DFT results

1. silicon-I, interstitial C atom (C(i)), charge -1, spin 1/2, about Cs symmetry, nucleus: Si with 4 Si at 2.37 to 2.44 Å, 3.36 Å from the atom with the most spin: HSE net spin on the atom (in its Voronoi cell) 0.040 electrons, net s spin on the atom (in its PAW sphere) 0.006 electrons, net p spin on the atom (in its PAW sphere) -0.002 electrons, net d spin on the atom (in its PAW sphere) 0.005 electrons